DFT results

* CaAgK2Br5 in Cmc2_1: r2SCAN+rVV10 Ca rms displacement from equilibrium along a, ⟨u_a²⟩^(1/2), at 298 K 0.128 angstrom, √⟨u_b²⟩ of Ca at 298 K 0.143 angstrom, √⟨u_c²⟩ of Ca at 298 K 0.150 angstrom, Br rms displacement from equilibrium along a, ⟨u_a²⟩^(1/2), at 298 K 0.158 angstrom, √⟨u_b²⟩ of Br at 298 K 0.153 angstrom, √⟨u_c²⟩ of Br at 298 K 0.171 angstrom
* Na2NiV2O4F6·2H2O in P21/c: r2SCAN+U H rms displacement from equilibrium along a, ⟨u_a²⟩^(1/2), at 298 K 0.207 angstrom, √⟨u_b²⟩ of H at 298 K 0.260 angstrom, √⟨u_c²⟩ of H at 298 K 0.186 angstrom, F rms displacement from equilibrium along a, ⟨u_a²⟩^(1/2), at 298 K 0.117 angstrom, √⟨u_b²⟩ of F at 298 K 0.119 angstrom, √⟨u_c²⟩ of F at 298 K 0.107 angstrom
* PdGeS3 in C2/m: r2SCAN+rVV10 S rms displacement from equilibrium along a, ⟨u_a²⟩^(1/2), at 298 K 0.139 angstrom, √⟨u_b²⟩ of S at 298 K 0.094 angstrom, √⟨u_c²⟩ of S at 298 K 0.118 angstrom
* V10SrO15 in Cmce: r2SCAN+U O rms displacement from equilibrium along a, ⟨u_a²⟩^(1/2), at 298 K 0.069 angstrom, √⟨u_b²⟩ of O at 298 K 0.070 angstrom, √⟨u_c²⟩ of O at 298 K 0.071 angstrom
* MgY2BaO5 in Immm: r2SCAN Ba rms displacement from equilibrium along a, ⟨u_a²⟩^(1/2), at 298 K 0.104 angstrom, √⟨u_b²⟩ of Ba at 298 K 0.081 angstrom, √⟨u_c²⟩ of Ba at 298 K 0.086 angstrom, Y rms displacement from equilibrium along a, ⟨u_a²⟩^(1/2), at 298 K 0.065 angstrom, √⟨u_b²⟩ of Y at 298 K 0.063 angstrom, √⟨u_c²⟩ of Y at 298 K 0.057 angstrom
* MoZrGe in Pnma: r2SCAN Ge rms displacement from equilibrium along a, ⟨u_a²⟩^(1/2), at 298 K 0.063 angstrom, √⟨u_b²⟩ of Ge at 298 K 0.062 angstrom, √⟨u_c²⟩ of Ge at 298 K 0.062 angstrom
* Li2PdO2 in Immm: r2SCAN Li rms displacement from equilibrium along a, ⟨u_a²⟩^(1/2), at 298 K 0.112 angstrom, √⟨u_b²⟩ of Li at 298 K 0.095 angstrom, √⟨u_c²⟩ of Li at 298 K 0.115 angstrom, Pd rms displacement from equilibrium along a, ⟨u_a²⟩^(1/2), at 298 K 0.057 angstrom, √⟨u_b²⟩ of Pd at 298 K 0.084 angstrom, √⟨u_c²⟩ of Pd at 298 K 0.066 angstrom
* X2-Y2SiO5 in C2/c: r2SCAN O rms displacement from equilibrium along a, ⟨u_a²⟩^(1/2), at 298 K 0.090 angstrom, √⟨u_b²⟩ of O at 298 K 0.089 angstrom, √⟨u_c²⟩ of O at 298 K 0.092 angstrom
* FeCeGe3 in I4mm: r2SCAN √⟨u_c²⟩ of Ce at 298 K 0.083 angstrom, rms vibrational amplitude of cerium in a direction perpendicular to c at 298 K 0.084 angstrom, √⟨u_c²⟩ of Fe at 298 K 0.072 angstrom, rms vibrational amplitude of iron in a direction perpendicular to c at 298 K 0.071 angstrom, √⟨u_c²⟩ of Ge at 298 K 0.085 angstrom, rms vibrational amplitude of germanium in a direction perpendicular to c at 298 K 0.089 angstrom
* IrY6O12 in R-3: r2SCAN √⟨u_c²⟩ of Y at 298 K 0.065 angstrom, rms vibrational amplitude of yttrium in a direction perpendicular to c at 298 K 0.067 angstrom, √⟨u_c²⟩ of Ir at 298 K 0.052 angstrom, rms vibrational amplitude of iridium in a direction perpendicular to c at 298 K 0.053 angstrom, √⟨u_c²⟩ of O at 298 K 0.076 angstrom, rms vibrational amplitude of oxygen in a direction perpendicular to c at 298 K 0.080 angstrom
* AgYBaSe3 in Cmcm: r2SCAN+rVV10 Ag rms displacement from equilibrium along a, ⟨u_a²⟩^(1/2), at 298 K 0.127 angstrom, √⟨u_b²⟩ of Ag at 298 K 0.124 angstrom, √⟨u_c²⟩ of Ag at 298 K 0.115 angstrom, Ba rms displacement from equilibrium along a, ⟨u_a²⟩^(1/2), at 298 K 0.094 angstrom, √⟨u_b²⟩ of Ba at 298 K 0.105 angstrom, √⟨u_c²⟩ of Ba at 298 K 0.137 angstrom
* LaTaON2 in Pmc21: r2SCAN La rms displacement from equilibrium along a, ⟨u_a²⟩^(1/2), at 298 K 0.066 angstrom, √⟨u_b²⟩ of La at 298 K 0.083 angstrom, √⟨u_c²⟩ of La at 298 K 0.081 angstrom, Ta rms displacement from equilibrium along a, ⟨u_a²⟩^(1/2), at 298 K 0.062 angstrom, √⟨u_b²⟩ of Ta at 298 K 0.053 angstrom, √⟨u_c²⟩ of Ta at 298 K 0.054 angstrom